First-principles data

* CaAsSe3 in No. 1, Sb-for-Se substitution (site 4 of 6), 1 out of 18: MS-PBEl calculated largest gap near EF 0.631 eV, calculated highest occupied to lowest unoccupied eigenvalue gap 0.000 eV
* In2Al3BAs6 in No. 8, Ga-for-In substitution (site 2 of 2), 1 out of 6: HSE (remark: doubtful: it includes the strain energy of another functional's geometry) substitution energy -0.42 eV
* Ir7SbSi10 in No. 1, long dopant–dopant distance: SCAN+rVV10 (remark: doubtful: it includes the strain energy of another functional's geometry) E_int of the pair (< 0 for attraction) -0.339 eV
* Cu2SnBr6 in R-3, sheet, 4 layers: r²SCAN+D3(BJ) electron affinity (EA) 5.50 eV
* Mg3HgSe4 in No. 215, Tl-for-Hg substitution, 1 out of 4: r²SCAN total magnetic moment per cell 0.926 μB, highest spin moment of any atom 0.185 μB
* TaNb2AlB8 in P6/mmm, V substituting for Ta, 1 in 4: r²SCAN substitution energy -0.20 eV
* VMoCu10 in No. 12: LDA density of states N(E) averaged over approximately EF ± 0.4 eV 0.828 states/eV per atom, near-EF spin polarization 12.74 %, highest spin moment of any atom 1.591 μB
* Pt10InGa5 in No. 10: r²SCAN atomic volume 15.3 A^3/atom
* RuIr6Ga in No. 123, Ag-for-Ru substitution, 1 out of 4: r²SCAN density of states N(E) averaged over approximately EF ± 0.4 eV 0.760 states/eV per atom
* RbKMnF6 in F-43m, (110) surface, 11.8 Å film: HSE highest spin moment of any atom 2.658 μB
* (11-20)-oriented ZnAlAsS surface in No. 160, 7.8 Å slab: GGA-PBEsol electron affinity (EA) 3.80 eV
* Be3ZnO4 in No. 121, Al-for-Zn substitution, 1 out of 4: HSE calculated largest gap near EF 6.023 eV, calculated highest occupied to lowest unoccupied eigenvalue gap 0.000 eV
* Sr3SiS in No. 74: GGA-PBEsol bulk modulus B0 35 GPa
* Sc5CoAg4 in P4/mmm, (101) surface, 9.6 Å film: BEEF-vdW (remark: doubtful: it includes the strain energy of another functional's geometry) specific surface energy 1.28 J/m^2
* V5Mo in P-3m1, neutral V-on-Mo antisite, 36-atom cell, V-rich: MS1 (remark: doubtful: it includes the strain energy of another functional's geometry) energy of formation -0.03 eV
* MgPd2Ga in No. 194, Ge-for-Ga substitution, 1 out of 8: GGA-PBEsol substitution energy 0.18 eV
* (10-10)-oriented K2AgNiBr6 surface in No. 148, 6.3 Å slab: r²SCAN magnetic moment 0.23 Bohr magnetons per atom
* (0001)-oriented Ti3AsSe3 surface in No. 176, 5.3 Å slab: r²SCAN workfunction 4.59 eV
* Ag4SiSe4 in No. 8: HISS calculated band gap 1.30 eV
* La3YPt8 in No. 8: r²SCAN+SOC (remark: doubtful: the average over energy may be far from the value at the Fermi level itself, and can even change the other way) density of states N(E) averaged over approximately EF ± 0.4 eV 0.477 states/eV per atom
* YbCo2 in Fd-3m: TM (remark: 4f moments left out) density of states N(E) averaged over approximately EF ± 0.4 eV 1.056 states/eV per atom, near-EF spin polarization -64.44 %, highest spin moment of any atom 1.464 μB
* (11-20)-oriented ZnInPS surface in No. 160, 4.0 Å slab: GGA-PBEsol electron affinity (EA) 3.52 eV
* In4GaAl2As7 in Cm, neutral As vacancy (site 4 of 7), 42-atom cell, from the pure elements: GGA-PBEsol (remark: doubtful) energy of formation 2.48 eV
* Ba2Cu4Zn5 in No. 12: rev-vdW-DF2 (remark: doubtful: it includes the strain energy of another functional's geometry) E_f -0.11 eV/atom
* Pt2S3Se, free-standing 2D crystal: HSEsol electron affinity (EA) 4.32 eV
* CoCu2Al4 in C2/m: MACE-MPA-0 (machine-learned potential) bulk modulus B0 116 GPa
* MgB2C2 in Pnnm, neutral Mg vacancy, 60-atom cell, from the pure elements: SevenNet-0 (machine-learned potential) energy of formation 1.03 eV
* CaIn2SnTe4 in No. 10, Pb-for-In substitution (site 2 of 2), 1 out of 8: HSE density of states N(E) averaged over approximately EF ± 0.4 eV 0.342 states/eV per atom
* Ba2IrO4 in I4/mmm, K substituting for Ba, 1 in 10: HSE (remark: doubtful: the run may have ended in a false, metastable or unconverged electronic or spin state) density of states N(E) averaged over approximately EF ± 0.4 eV 0.373 states/eV per atom
* HgTl2SnI4 in C2/m: r²SCAN+D3(BJ)-ATM E_f -0.73 eV/atom
* Cs2MoF5 in No. 123: PBEsol+DMFT maximum dynamically screened moment of a d shell in the paramagnetic state 2.853 μB, maximum equal-time d-shell moment 2.949 μB
* CrIr2, (001)-oriented slab, t_film ≈ 8 Å, surface ∥ parent {0001}_hex, Au replacing the outermost Ir: SCAN+rVV10 magnetic moment 0.84 Bohr magnetons per atom